crystal  symmetry  theory  remark  mixing energy relative to MnFe2Si and MnRh2Si in the Fm-3m structure [meV/atom]
Mn4Fe7RhSi4  P-43m  DFT (PBEsol)  doubtful: the cell and its end members may not have kept one structure  17.66